Computed values

compound, symmetry, system, functional, remark, result
tetragonal Al1 Cs2 F1 H4, P4/mmm, -, DFT (LDA), doubtful: it includes the strain energy of another functional's geometry, ΔE_mix vs. P4/mmm Cs₂AlF₅ and P4/mmm Cs₂AlH₅ 25.86 meV atom⁻¹
tetragonal Al4 Au3 La2 Pt1, P4̄m2, "neutral Au antisite on the La site, supercell size: 30 atoms, reference: pure elements", TM, doubtful: it includes the strain energy of another functional's geometry, defect formation energy 3.70 eV
cubic O1 Sn2 Ti6, Fm3̄m, -, PBEsol+DMFT, -, largest paramagnetic-state d-shell local moment at long times 0.340 Bohr magnetons; largest equal-time local magnetic moment of any d shell 1.684 Bohr magnetons
trigonal C1 N3 Zr4, P3̄m1, "(112̄0)-oriented surface, slab thickness = 4.8 Å", DFT-r2SCAN, -, nearest-neighbor distance averaged over all atoms 2.122 Å; film thickness (nucleus to nucleus) 3.110 Å; minimum nearest-neighbour distance 2.045 Å
Hf2Zr2CN, Cmmm, "Se substituting for N, 1 in 4", SevenNet-l3i5 (machine-learned potential), -, energy of substitution 2.43 eV
cubic Hf2 Mo1 Pd1, Fm3̄m, "(110)-oriented surface, slab thickness = 11.5 Å", r²SCAN+D3(BJ)+SOC, -, workfunction 4.30 eV
monoclinic In1 Sr1, C2/m, -, WC, -, DOS near EF (about ±0.4 eV) 0.354 states/eV per atom
Mg2MnGaN4, Pmn21, "neutral N vacancy (site 2 of 3), 32-atom cell", DFT-r2SCAN, -, net spin magnetisation per cell 9 Bohr magnetons; largest single-site spin moment (m_max) 2.340 Bohr magnetons
HfSn3S7Se, R3m, "Sb substituting for Sn, 1 in 12", SevenNet-0+D3(BJ) (machine-learned potential), -, energy of substitution 0.75 eV
monoclinic Ge2 Mn1 Ni4 Si4, C2, -, MACE-MPA-0 (machine-learned potential), -, aggregate shear-wave velocity VS 2.835 km/s; θD from elastic constants 392.1 K
orthorhombic Ag2 In5 Sr1, Immm, "(010)-oriented surface, slab thickness = 12.2 Å", DFT-HSE06, -, calculated band gap 0.00 eV
cubic Ir1 Mn1 Ti1 Zn1, F4̄3m, -, DFT-r2SCAN, -, E_form -0.53 eV atom⁻¹
rhombohedral N2 Ti4 Zr1, R3̄m, -, MS-B86bl, -, DOS near EF (about ±0.4 eV) 0.886 states/eV per atom
tetragonal In3 Pd12 Sn1, P4/mmm, "neutral missing Pd atom (site 5 of 5), 32 atoms per supercell", GAM, -, DOS near EF (about ±0.4 eV) 0.633 states/eV per atom
Zn3V2O8, Cmce, "P substituting for Zn (site 1 of 2), 1 in 6", DD-RSH-CAM, -, net spin magnetisation per cell 3 Bohr magnetons; largest single-site spin moment (m_max) 1.227 Bohr magnetons
orthorhombic iridium diboride, Pmmn, "(100)-oriented surface, slab thickness = 7.8 Å", HSE03, -, calculated band gap 0.00 eV